Calculated properties

Co(EtCp)2 adsorbed on Si-terminated CoSi2(111) precovered with 2.7 N(CH3)2 per nm², in-plane cell area 1.49 nm² by r²SCAN+rVV10//rev-vdW-DF2 (remark: the same calculation in rev-vdW-DF2 missed its lab check on clean surfaces) → E_ads (negative if bound) -1.47 eV
SiHCl3 on the bare (0001) facet of hexagonal La2O3, coverage 0.83 × 10¹⁴ cm⁻², molecular state by RPBE-D3//r²SCAN+rVV10 (remark: not checked against measurements; at best metastable, as a reacted form is lower in r2SCAN+rVV10) → adsorption energy E_ads (negative = exothermic) -1.01 eV
hexafluoroacetylacetone (enol) adsorbed on Si(100)-(2×1), with one F on each dimer atom, coverage 0.85 per nm², intact by ωB97M-V//r²SCAN+rVV10 (remark: not checked against measurements; at best metastable, as a reacted form is lower in r2SCAN+rVV10) → adsorption energy E_ads (negative = exothermic) -0.60 eV
Al(N(CH3)2)3 adsorbed on Al-terminated RuAl(100) precovered with 3.1 N(CH3)2 per nm², in-plane cell area 1.61 nm² by r²SCAN+rVV10//rev-vdW-DF2 (remark: the same calculation in rev-vdW-DF2 missed its lab check on clean surfaces; the layer rearranges into a higher form than its reference, and a lower one may exist; the search may have missed a lower arrangement of the layer) → E_ads (negative if bound) -2.63 eV, ΔΔE_ads vs. clean surface (positive = weaker binding) 0.49 eV
N2H4 adsorbed on Ru(0001) precovered with 5.9 CH3 per nm², 1.02 nm² cell by RPBE//rev-vdW-DF2 (remark: the same calculation in rev-vdW-DF2 missed its lab check on clean surfaces) → E_ads (negative if bound) -0.28 eV, ΔΔE_ads vs. clean surface (positive = weaker binding) 0.50 eV
EtSH adsorbed on β-Si3N4(0001) with 6.0 Cl and 6.0 NH per nm², coverage 0.67 × 10¹⁴ cm⁻², molecular state by HSE06-D3//r²SCAN+rVV10 (remark: not checked against measurements) → adsorption energy E_ads (negative = exothermic) -0.33 eV
SiH3CH3 adsorbed on Ru/Si-terminated CsCl-type RuSi(110) precovered with 2.1 tmm per nm², 0.97 nm² cell, tmm: trimethylenemethane by r²SCAN+rVV10//rev-vdW-DF2 (remark: the same calculation in rev-vdW-DF2 missed its lab check on clean surfaces; it may split as it lands) → E_ads (negative if bound) -1.71 eV, ΔΔE_ads vs. clean surface (positive = weaker binding) 0.15 eV
RhCl(CO)2/RhSi(011) (MnP-type, b < a < c setting, Si-terminated) with 20.2 Rh/nm² preadsorbed, in-plane cell area 1.58 nm² by RPBE//rev-vdW-DF2 (remark: the same calculation in rev-vdW-DF2 missed its lab check on clean surfaces; the surface itself rearranges; an adsorbed state may be short-lived; it may split as it lands) → E_ads (negative if bound) -3.17 eV